Simulation summary

Within r2SCAN, nickel metasilicate in R-3 is found to have a wavenumber of the lowest-lying optical phonon at the Brillouin zone centre (negative if imaginary) of 205.3 cm⁻¹.
Within BEEF-vdW, vanadium aluminum carbide in R3m (remark: without LO-TO splitting) is found to have a top zone-centre optical mode of 695 cm⁻¹.
BaCaSn in Pnma was studied in PBEsol, where its E_form equals -0.72 eV/atom.
Na2MoO2Te2 in C2/c was studied in HSE06, where its mean atomic volume equals 28.3 Å³/atom.